r²SCAN with HSE06's shift gives amorphous In52Zn25Ga13W10 oxide (remark: a learned potential made the glass) a calculated E_Tauc of 2.84 eV and a refractive index n at λ = 633 nm of 2.086.
r²SCAN+rVV10 predicts that non-crystalline In12Ge11Te77 (at.%) (remark: a learned potential made the glass) has a material density of 5.695 g/cm3, a tensile modulus of 22.5 GPa, a mean coordination of 2.75, a mean bond length of 2.806 Å and an energy of formation from the elements of -0.0327 eV atom⁻¹.
r2SCAN meta-GGA predicts that amorphous Y73Hf14Ta13 oxide (remark: a learned potential made the glass) has a low-frequency dielectric constant of 18.9.
r²SCAN with HSE06's shift gives amorphous Hf49Zr31Al11Si9 oxide (remark: a learned potential made the glass) a calculated E_Tauc of 5.31 eV and a refractive index n at λ = 633 nm of 2.041.
r²SCAN with HSE06's shift predicts that non-crystalline ZrO2–Ta2O5–SiO2 (89 mol% ZrO2, 4.7 mol% Ta2O5, 6.3 mol% SiO2) (remark: a learned potential made the glass) has a calculated E_Tauc of 5.01 eV and a refractive index n at λ = 633 nm of 2.171.
r2SCAN meta-GGA gives amorphous Mg54Si37Ta9 oxynitride with 40% N (remark: a learned potential made the glass) a form. energy of -2.129 eV atom⁻¹.
r²SCAN with HSE06's shift gives amorphous Ga44In34Sn22 oxide (remark: a learned potential made the glass) a refractive index n at λ = 633 nm of 2.023.
r2SCAN meta-GGA gives amorphous La39Hf32Al29 oxide (remark: a learned potential made the glass) a low-frequency dielectric constant of 17.8.
r²SCAN with HSE06's shift gives non-crystalline Si56N37H7 (density 2.312 g/cm³) (remark: a learned potential made the glass; this method failed a lab check: refractive index) a refractive index n at λ = 633 nm of 2.780.
r2SCAN meta-GGA predicts that non-crystalline (SiO2)0.57(CaO)0.24(BaO)0.19 (remark: a learned potential made the glass) has a low-frequency dielectric constant of 8.59.
r²SCAN with HSE06's shift gives non-crystalline Si0.93Mg0.07O0.87N0.71 (remark: a learned potential made the glass) a calculated E_Tauc of 5.50 eV and a refractive index n at λ = 633 nm of 1.754.
r2SCAN meta-GGA gives amorphous Al50La26Si14Ta10 oxide (remark: a learned potential made the glass) a form. energy of -3.261 eV atom⁻¹.
r²SCAN with HSE06's shift predicts that non-crystalline Si0.7B0.24Al0.06O1.42N0.29 (remark: a learned potential made the glass) has a calculated E_Tauc of 6.15 eV and a refractive index n at λ = 633 nm of 1.552.
r²SCAN with HSE06's shift predicts that non-crystalline Hf0.51Al0.49O0.95N0.54 (remark: a learned potential made the glass) has a calculated E_Tauc of 3.77 eV and a refractive index n at λ = 633 nm of 2.159.
r2SCAN meta-GGA gives a-Sn$_{0.37}$Zn$_{0.33}$Si$_{0.3}$O$_{1.67}$ (remark: a learned potential made the glass) a low-frequency dielectric constant of 10.2.
r2SCAN meta-GGA gives amorphous In66Hf28Zn6 oxide (remark: a learned potential made the glass) a low-frequency dielectric constant of 16.7.
r²SCAN+rVV10 gives non-crystalline ZrO2–SiO2 (76 mol% ZrO2, 24 mol% SiO2) (remark: a learned potential made the glass) a material density of 4.631 g/cm3, a tensile modulus of 115 GPa, a mean cationic coordination number ⟨CN⟩ of 5.73, a mean bond length of 2.039 Å and an energy of formation from the elements of -3.47 eV atom⁻¹.
r2SCAN meta-GGA predicts that amorphous Hf62Y23Ti15 oxide (remark: a learned potential made the glass) has a low-frequency dielectric constant of 21.0.
r²SCAN+rVV10 predicts that amorphous Ge14Sb6Te68Se12 (remark: a learned potential made the glass) has a material density of 5.377 g/cm3, a tensile modulus of 17.3 GPa, a mean coordination of 2.44, a mean bond length of 2.695 Å and an energy of formation from the elements of 0.0319 eV atom⁻¹.
r²SCAN+rVV10 predicts that non-crystalline Si91C9 (density 2.246 g/cm³) (remark: a learned potential made the glass) has a tensile modulus of 116 GPa, a mean bond length of 2.307 Å, an energy of formation from the elements of 0.294 eV atom⁻¹ and a pressure P of -3.7 GPa.
r2SCAN meta-GGA gives non-crystalline Hf0.5Y0.5O1.38N0.24 (remark: a learned potential made the glass) a low-frequency dielectric constant of 20.0.
r²SCAN with HSE06's shift gives amorphous Si81B11Sr8 oxide (remark: a learned potential made the glass) a calculated E_Tauc of 7.12 eV and a refractive index n at λ = 633 nm of 1.489.
r²SCAN+D3 gives non-crystalline Ge19Sb7Se34S40 (at.%) (remark: a learned potential made the glass) a form. energy of -0.153 eV atom⁻¹.
r2SCAN meta-GGA predicts that amorphous La88Hf12 oxynitride with 18% N (remark: a learned potential made the glass) has a low-frequency dielectric constant of 25.8.